At the HSE level, a nearest-neighbor Mg_Hf–S_O pair in monoclinic HfO2 (charge +1, spin 1/2, on the O site with 3 Hf at a mean 2.08 Å, about C1 symmetry, nucleus: S with 1 O at 1.61 Å, 1 Mg at 2.43 Å and 2 Hf at 2.70 to 2.95 Å, part of the defect and with the most spin) (remark: this charge is never the stable one; the isotropic part lacks core polarization) shows a ³³S HFC tensor principal component (smallest in magnitude) of 22.2 MHz, a ³³S principal hyperfine coupling constant of intermediate magnitude of 26.0 MHz and a ³³S principal hyperfine coupling constant of largest magnitude of 226 MHz.